DFT results

Compound  Space group  Case  Theory  Result
CrAgBaTe3  P2_1/m, #11  point defect Na_Ba, 1 of 4 replaced  PBEsol+DMFT  largest lasting moment of a d shell in the paramagnet 3.509 μB; largest instantaneous moment of a d shell 3.697 μB
Co2B  I4/mcm, #140  point defect Ge_Co, 1 of 16 replaced  PBEsol+DMFT  largest lasting moment of a d shell in the paramagnet 0.476 μB; largest instantaneous moment of a d shell 1.499 μB
Pt8Cu  I4/mmm  Ni substituting for Pt (next to 2 Cu and 10 Pt), 12.5% Ni  PBEsol+DMFT  largest lasting moment of a d shell in the paramagnet 0.440 μB; largest instantaneous moment of a d shell 1.060 μB
Co4Rh3(11-20)  R-3m, #166  film 5.2 angstroms in thickness  PBEsol+DMFT  largest lasting moment of a d shell in the paramagnet 1.470 μB; largest instantaneous moment of a d shell 1.877 μB; mass enhancement of the quasiparticles 2.897
TiS2  I4_1/amd, #141  point defect Sc_Ti, 1 of 8 replaced  PBEsol+DMFT  largest lasting moment of a d shell in the paramagnet 0.000 μB; largest instantaneous moment of a d shell 1.446 μB
Rh2MnTeO8  P2/m, #10  -  PBEsol+DMFT  largest lasting moment of a d shell in the paramagnet 2.986 μB; largest instantaneous moment of a d shell 3.152 μB
GaCoLa3S7  P6_3, #173  neutral point defect V_S (site 3 of 3), 24-site supercell  PBEsol+DMFT  largest lasting moment of a d shell in the paramagnet 1.540 μB; largest instantaneous moment of a d shell 1.773 μB
Rh2Cr  I4/mmm, #139  -  PBEsol+DMFT  largest lasting moment of a d shell in the paramagnet 0.569 μB; largest instantaneous moment of a d shell 2.162 μB; mass enhancement of the quasiparticles 1.393
CrTi2HfC4  P-1, #2  point defect B_C (next to 2 Cr, 1 Hf and 3 Ti), 1 of 16 replaced  PBEsol+DMFT  largest lasting moment of a d shell in the paramagnet 0.749 μB; largest instantaneous moment of a d shell 2.027 μB
Ta2Co6B  Fm-3m  -  PBEsol+DMFT  largest lasting moment of a d shell in the paramagnet 0.164 μB; largest instantaneous moment of a d shell 1.416 μB; mass enhancement of the quasiparticles 1.432
ZnPt2Fe  P4/mmm, #123  -  PBEsol+DMFT  largest lasting moment of a d shell in the paramagnet 2.698 μB; largest instantaneous moment of a d shell 2.883 μB
In2Ni6C  P4/mmm, #123  -  PBEsol+DMFT  largest lasting moment of a d shell in the paramagnet 0.158 μB; largest instantaneous moment of a d shell 1.024 μB
Ni2Pt4Fe3(100)  C2/m, #12  film 3.9 angstroms in thickness  PBEsol+DMFT  largest lasting moment of a d shell in the paramagnet 2.949 μB; largest instantaneous moment of a d shell 3.056 μB
Cr5BSi3  P6_3/mcm, #193  -  PBEsol+DMFT  largest lasting moment of a d shell in the paramagnet 0.445 μB; largest instantaneous moment of a d shell 1.913 μB
FeNi3  P4/mmm, #123  -  PBEsol+DMFT  largest lasting moment of a d shell in the paramagnet 2.268 μB; largest instantaneous moment of a d shell 2.621 μB
Sn2Cu3Ni6Sb  P-3m1, #164  -  PBEsol+DMFT  largest lasting moment of a d shell in the paramagnet 0.054 μB; largest instantaneous moment of a d shell 0.934 μB; mass enhancement of the quasiparticles 1.258
Ga4Mn  R-3m, #166  point defect Cr_Mn, 1 of 6 replaced  PBEsol+DMFT  largest lasting moment of a d shell in the paramagnet 0.609 μB; largest instantaneous moment of a d shell 1.976 μB
FeRuLaP2(100)  I-4m2, #119  film 3.9 angstroms in thickness  PBEsol+DMFT  largest lasting moment of a d shell in the paramagnet 1.735 μB; largest instantaneous moment of a d shell 2.219 μB; mass enhancement of the quasiparticles 3.346
Co2SrGeN(100)  Cmcm, #63  film 3.9 angstroms in thickness  PBEsol+DMFT  largest lasting moment of a d shell in the paramagnet 0.421 μB; largest instantaneous moment of a d shell 1.526 μB; mass enhancement of the quasiparticles 1.557
IrCoSi  P4/nmm  Ag substituting for Ir, 1 in 8  PBEsol+DMFT  largest lasting moment of a d shell in the paramagnet 0.296 μB; largest instantaneous moment of a d shell 1.398 μB
NbPd  P4/mmm  (110) surface, 5.9 Å film  PBEsol+DMFT  largest lasting moment of a d shell in the paramagnet 0.203 μB; largest instantaneous moment of a d shell 1.825 μB; mass enhancement of the quasiparticles 1.175
CoTi6Se2  P-62m, #189  -  PBEsol+DMFT  largest lasting moment of a d shell in the paramagnet 0.177 μB; largest instantaneous moment of a d shell 1.649 μB; mass enhancement of the quasiparticles 1.238
PdBi2(110)  Fm-3m, #225  film 7.2 angstroms in thickness  PBEsol+DMFT  largest lasting moment of a d shell in the paramagnet 0.018 μB; largest instantaneous moment of a d shell 0.706 μB; mass enhancement of the quasiparticles 1.009
RhIrBaP2(100)  I-4m2, #119  film 3.9 angstroms in thickness  PBEsol+DMFT  largest lasting moment of a d shell in the paramagnet 0.123 μB; largest instantaneous moment of a d shell 1.162 μB; mass enhancement of the quasiparticles 1.054